Computed values

Calculations on K3Np2O5F2 (I4/mmm, #139) with r2SCAN yield a N_v at room temperature of 3.2e+20 per cm³, a splitting between the top valence band and the next same-spin band of 0.00 eV and a separation of the valence-band edges of the two spin channels of 1.87 eV.
Calculations on TaV2Sn (Ama2, #40) with r2SCAN yield a magnetization of 0.16 T and a spin polarisation at the Fermi level of -37 %.